Cu2Pd4S [P4/mmm]
functional: DFT (r2SCAN)
mean ε2 of the transitions between bands from 800 to 2500 nm: 38.2
mean absorption of a small sphere in water from 700 to 1350 nm: 4.3 μm² per μm³
mean absorption of a small sphere in water from 400 to 700 nm: 17.5 μm² per μm³

GaTeCl [Pnnm]
functional: HSE06+D3
computed least direct gap: 3.18 eV
computed band gap with spin-orbit coupling: 2.84 eV
density: 4.64 g/cm³
energy above competing phases: -45 meV/atom
experimental value: GaTeCl (phase not stated): density = 4.17 g/cm³

RuTa4Hf [P4mm]
functional: DFT (r2SCAN)
root-mean-square Fermi velocity: 5.22 10⁵ m/s
plasma frequency along a: 6.64 eV
plasma frequency along b: 6.64 eV
plasma frequency along c: 3.38 eV

Pt2CoFe [P4/mmm], (221) surface plane
functional: DFT (r2SCAN)
work function: 4.57 eV